DFT results

## cubic Hf1 Ta1 [No. 221]
DFT-LDA results
near-Fermi-level density of states (DOS, window half-width ≈ 0.2 eV): 1.740 states/eV per atom
average v_F: 4.606 10⁵ m/s

## Ba2Pt3AgSn4 [P-4m2]
DFT-LDA results
near-Fermi-level density of states (DOS, window half-width ≈ 0.2 eV): 0.510 states/eV per atom

## monoclinic Co6 Fe2 Pd1 [No. 12]
GGA-PBEsol results
near-Fermi-level density of states (DOS, window half-width ≈ 0.2 eV): 0.989 states/eV per atom
degree of spin polarisation around E_F: -66.33 %
largest atomic spin magnetic moment: 2.648 μ_B

## Ba2OsCoO6 [Fm-3m]
TM results
remark: not the ground state
near-Fermi-level density of states (DOS, window half-width ≈ 0.2 eV): 0.891 states/eV per atom
degree of spin polarisation around E_F: 17.60 %
largest atomic spin magnetic moment: 2.616 μ_B